Simulation summary

r2SCAN predicts that interfacial H at coincident Ru(0001)/TaN(0001) (WC type, Ta-terminated) (most stable site, one solute atom per 1.01 nm², matched at 16:13 surface cells, rotated by 13.9°, TaN strained by 2.2% and 2.2%) (remark: an idealized interface, with no sites tried inside the TaN) has a shortest H-Ta distance from the solute of 1.89 Å, a shortest H-N distance from the solute of 2.54 Å, a shortest H-Ru distance from the solute of 2.56 Å, a QTAIM charge of the H solute of -0.59 e and a Voronoi volume of the H solute of 10.0 Å³.